Within PBEsol at r2SCAN's lattice, a complex of nitrogen on a lattice site and nitrogen on a lattice site in Si (D3d-symmetric defect, q = 0) is found to have a N–Si separation averaged over 3 neighbours of the defect's other nitrogen atom (64-site supercell, single-k-point sampling) of 1.837 Å and a ⟨d(N–Si)⟩ over 3 Si neighbors of one of the two N in the defect (64-site cell, single k-point) of 1.837 Å.